Q: What does binary-encounter-Bethe (BEB) theory on G0W0 levels//ωB97X-D3(BJ) give for gaseous MoCl2(OMe) (name: dichloro(methoxo)molybdenum) (remark: not checked against measurements)?
A: The peak total electron-impact ionisation cross-section is 16.9 Å² and the position of the maximum in the electron ionisation cross-section is 73 eV.

Q: What does binary-encounter-Bethe (BEB) theory on G0W0 levels//ωB97X-D3(BJ) give for gaseous PH2I (name: iodophosphine) (remark: this method missed its lab check)?
A: The peak total electron-impact ionisation cross-section is 10.3 Å².

Task: estimate the binary-encounter-Bethe (BEB) theory on Hartree-Fock orbitals with an ωB97M-V threshold result for gaseous SiH(NsBu2) (name: (di-sec-butylamido)hydridosilicon) (remark: this method missed its lab check).
Answer: peak total electron-impact ionisation cross-section 26.5 Å²

Task: estimate the binary-encounter-Bethe (BEB) theory on G0W0 levels//ωB97X-D3(BJ) result for gaseous HfCl(NH2) (name: amidochlorohafnium) (remark: not checked against measurements; the spin-orbit correction may lower a closed shell slightly too much).
Answer: peak total electron-impact ionisation cross-section 12.1 Å² and position of the maximum in the electron ionisation cross-section 62 eV

Q: What does binary-encounter-Bethe (BEB) theory on Hartree-Fock orbitals with an ωB97M-V threshold give for gaseous SiMe2(NHtBu) (name: (tert-butylamido)dimethylsilicon) (remark: this method missed its lab check)?
A: The peak total electron-impact ionisation cross-section is 22.0 Å².

Q: What does binary-encounter-Bethe (BEB) theory on G0W0 levels//ωB97X-D3(BJ) give for gaseous HfHF (name: fluorohydridohafnium) (remark: not checked against measurements; spin-contaminated)?
A: The peak total electron-impact ionisation cross-section is 7.19 Å² and the position of the maximum in the electron ionisation cross-section is 64 eV.

Q: What does binary-encounter-Bethe (BEB) theory on Hartree-Fock orbitals with an ωB97M-V threshold give for gaseous ZnH (name: zinc monohydride) (remark: this method missed its lab check)?
A: The peak total electron-impact ionisation cross-section is 3.90 Å².

Task: estimate the binary-encounter-Bethe (BEB) theory on G0W0 levels//ωB97X-D3(BJ) result for gaseous ICl (name: iodine monochloride) (remark: this method missed its lab check).
Answer: peak total electron-impact ionisation cross-section 8.75 Å²

Q: What does binary-encounter-Bethe (BEB) theory on G0W0 levels//ωB97X-D3(BJ) give for gaseous VHEt3 (name: triethylhydridovanadium) (remark: not checked against measurements)?
A: The peak total electron-impact ionisation cross-section is 23.9 Å² and the position of the maximum in the electron ionisation cross-section is 72 eV.

Task: estimate the binary-encounter-Bethe (BEB) theory on G0W0 levels//ωB97X-D3(BJ) result for gaseous Ag(MeCp) (name: (methylcyclopentadienyl)silver) (remark: not checked against measurements).
Answer: peak total electron-impact ionisation cross-section 22.6 Å² and position of the maximum in the electron ionisation cross-section 72 eV

Task: estimate the binary-encounter-Bethe (BEB) theory on G0W0 levels//ωB97X-D3(BJ) result for gaseous InMe2(NSi2H6) (name: (disilylamido)dimethylindium) (remark: this method missed its lab check).
Answer: peak total electron-impact ionisation cross-section 22.0 Å²

Task: estimate the binary-encounter-Bethe (BEB) theory on Hartree-Fock orbitals with an ωB97M-V threshold result for gaseous SiFI3 (name: fluorotriiodosilane) (remark: this method missed its lab check).
Answer: peak total electron-impact ionisation cross-section 17.9 Å²

Task: estimate the binary-encounter-Bethe (BEB) theory on G0W0 levels//ωB97X-D3(BJ) result for gaseous Ir(OH)3 (name: trihydroxoiridium) (remark: not checked against measurements).
Answer: peak total electron-impact ionisation cross-section 13.0 Å² and position of the maximum in the electron ionisation cross-section 83 eV

Q: What does binary-encounter-Bethe (BEB) theory on G0W0 levels//ωB97X-D3(BJ) give for gaseous GaPhCl2 (name: dichloro(phenyl)gallium) (remark: this method missed its lab check)?
A: The peak total electron-impact ionisation cross-section is 22.8 Å².

Task: estimate the binary-encounter-Bethe (BEB) theory on Hartree-Fock orbitals with an ωB97M-V threshold result for gaseous GaMe2Et (name: ethyldimethylgallium) (remark: this method missed its lab check).
Answer: peak total electron-impact ionisation cross-section 14.8 Å²

Q: What does binary-encounter-Bethe (BEB) theory on G0W0 levels//ωB97X-D3(BJ) give for gaseous Ti(SH)2 (name: bis(sulfanyl)titanium) (remark: not checked against measurements)?
A: The peak total electron-impact ionisation cross-section is 13.3 Å² and the position of the maximum in the electron ionisation cross-section is 61 eV.

Task: estimate the binary-encounter-Bethe (BEB) theory on G0W0 levels//ωB97X-D3(BJ) result for gaseous GaMePh (name: methyl(phenyl)gallium) (remark: this method missed its lab check).
Answer: peak total electron-impact ionisation cross-section 21.1 Å²

Q: What does binary-encounter-Bethe (BEB) theory on G0W0 levels//ωB97X-D3(BJ) give for gaseous Li(Me-amd) (name: (N,N'-dimethylacetamidinato)lithium) (remark: this method missed its lab check)?
A: The peak total electron-impact ionisation cross-section is 18.8 Å².

Q: What does binary-encounter-Bethe (BEB) theory on Hartree-Fock orbitals with an ωB97M-V threshold give for gaseous Zn(NH2) (name: amidozinc) (remark: this method missed its lab check)?
A: The peak total electron-impact ionisation cross-section is 5.83 Å².

Q: What does binary-encounter-Bethe (BEB) theory on G0W0 levels//ωB97X-D3(BJ) give for gaseous Ru(CO)4(py) (name: tetracarbonyl(pyridine)ruthenium) (remark: not checked against measurements)?
A: The peak total electron-impact ionisation cross-section is 31.7 Å² and the position of the maximum in the electron ionisation cross-section is 82 eV.

Q: What does binary-encounter-Bethe (BEB) theory on Hartree-Fock orbitals with an ωB97M-V threshold give for gaseous P(SH)2 (name: bis(sulfanyl)phosphorus) (remark: this method missed its lab check)?
A: The peak total electron-impact ionisation cross-section is 11.6 Å².

Q: What does binary-encounter-Bethe (BEB) theory on G0W0 levels//ωB97X-D3(BJ) give for gaseous AlMe3(NHMe2) (name: (dimethylamine)trimethylaluminium) (remark: this method missed its lab check)?
A: The peak total electron-impact ionisation cross-section is 22.3 Å².

Q: What does binary-encounter-Bethe (BEB) theory on Hartree-Fock orbitals with an ωB97M-V threshold give for gaseous SeH(NEt2) (name: (diethylamido)hydridoselenium) (remark: this method missed its lab check)?
A: The peak total electron-impact ionisation cross-section is 17.4 Å².

Q: What does binary-encounter-Bethe (BEB) theory on G0W0 levels//ωB97X-D3(BJ) give for gaseous SbH2(SH) (name: dihydrido(sulfanyl)antimony) (remark: this method missed its lab check)?
A: The peak total electron-impact ionisation cross-section is 10.3 Å².